Calculated properties

## Be2Ta3 in P4/mbm
r2SCAN results
particle elongation (Gibbs–Wulff construction): 1.01
flatness of the equilibrium crystal habit: 1
area fraction of the dominant facet family in the Wulff shape: 22 %
average surface energy of the equilibrium crystal shape: 3.00 J/m²
5 nm particle formation energy: 0.122 eV per atom
Wulff shape sphericity Ψ: 0.97

## (1 0 1) NiScP surface in Pnma, spin-paired calculation
PBEsol results
surface formation energy: 1.8 J/m²

## SnAgYb in P-6m2
r2SCAN+rVV10 results
E_f: -0.6 eV per atom

## KGeON in Pca2_1
HSE06 results
theoretical minimum direct energy gap: 4.47 eV
theoretical electronic band gap Eg with SOC included: 4.47 eV